Computed values

According to r2SCAN+U, Mo2CeTlO8 in P-3m1, trigonal has a DOS effective mass md* of the conduction band of 3.2 m0, an effective density of states at the conduction band edge at room temperature of 1.5e+20 per cm³, an energy separation to the next conduction band of the same spin of 0.00 eV, an energy of the opposite-spin conduction band minimum above the CBM of 0.04 eV, a valence band DOS mass of 24 m0 and an effective valence band density of states (300 K) of 2.9e+21 per cm³.
At the r2SCAN meta-GGA level, MnAcBaN4 in P21/m, monoclinic shows an Ac 5f orbital occupancy per atom of 0.5, a mean energy of the filled actinium 5f states measured from the valence band edge of -1.80 eV, a N 2p orbital occupancy per atom of 4.0 and a mean energy of the filled nitrogen 2p states measured from the valence band edge of -2.04 eV.
At the r2SCAN meta-GGA level, Ti6In2Si in P-62m shows a product of resistivity and electron mean free path along the least favourable axis of 50.6 ×10⁻¹⁶ Ω m².
At the r2SCAN meta-GGA level, Pd3Se in Cmcm shows a Bader volume averaged over Pd sites of 16.2 Å3 and a Bader volume averaged over Se sites of 15.4 Å3.
At the HSE06 hybrid DFT level, C12H12ClNO5 in P21, monoclinic shows a theoretical smallest valence-to-conduction band separation at the same k-point of 4.77 eV and a theoretical band gap including spin-orbit coupling of 4.77 eV.
According to r2SCAN meta-GGA, InEuN in P4/nmm, tetragonal has a m(Eu) of 6.45 μ_B and a m(N) of -0.16 μ_B.
At the r2SCAN meta-GGA level, Fe7Ge3 in C2/m shows a modulus of rigidity (G) of 53.2 GPa, a Young's modulus of 142 GPa, a Poisson's ratio of 0.33, a density of 8.05 g/cm³, a bulk modulus of elasticity of 142 GPa and an AU of 2.9.
At the r2SCAN meta-GGA level, In5Pt2Zr4 in P2/m, monoclinic shows a real part of the relative permittivity at 633 nm of 1.8 and an imaginary part of the dielectric function at 633 nm of 24.
According to r2SCAN meta-GGA, RhVTa2 in P4/mmm, tetragonal has an unscreened Drude plasma frequency ħω_p of 4.68 eV, a minimum Drude plasma frequency over polarization directions of 3.80 eV, an energy of the lowest-lying plasmon of 16.30 eV, a localised surface plasmon Q factor (−ε1/ε2) for 633 nm light of 0.12, an αs (opaque sample) of 37 % and a VLT (10 nm film) of 17 %.
At the r2SCAN+rVV10 level, Ga2GePo in I-42d, tetragonal shows a Ga 4s orbital occupancy per atom of 1.2, a barycentre of the filled part of the Ga 4s band referenced to the Fermi energy of -6.63 eV, a Ga 4p orbital occupancy per atom of 1.9, a barycentre of the filled part of the Ga 4p band referenced to the Fermi energy of -3.84 eV, a Ge 4s orbital occupancy per atom of 1.2 and a barycentre of the filled part of the Ge 4s band referenced to the Fermi energy of -8.89 eV.
At the r2SCAN meta-GGA level, Zn2K3Cl2F5 in I4/mmm, tetragonal shows a F 2p orbital occupancy per atom of 5.8 and a mean energy of the filled fluorine 2p states measured from the valence band edge of -2.47 eV.
According to r2SCAN meta-GGA, Ga3ZnON3 in P1, triclinic has an elastic constant C45 of -0.8 GPa, an elastic constant C46 of 0.0 GPa and an elastic constant C56 of -1.0 GPa.
At the r2SCAN+rVV10 level, InYRb2I6 in R3, rhombohedral shows a formation enthalpy of -1.42 eV atom⁻¹.
At the r2SCAN meta-GGA level, MnLaN3 in P-1, triclinic shows a modulus of rigidity (G) of 44.8 GPa, a Young's modulus of 117 GPa, a Poisson's ratio of 0.31, a density of 5.77 g/cm³, a bulk modulus of elasticity of 90.0 GPa and an AU of 1.8.
According to r2SCAN+U, MnNiSbO6 in P-31c, trigonal has a Ni 3d PDOS at EF (states/eV/Ni atom) of 0.30, a Mn 3d PDOS at EF (states/eV/Mn atom) of 0.15, a Sb 5s PDOS at EF (states/eV/Sb atom) of 0.001, a Sb 5p PDOS at EF (states/eV/Sb atom) of 0.010 and an O 2p PDOS at EF (states/eV/O atom) of 0.53.
At the HSE06 hybrid DFT level, Cu3RbF6 in C2, monoclinic shows a theoretical energy band gap of 0.00 eV.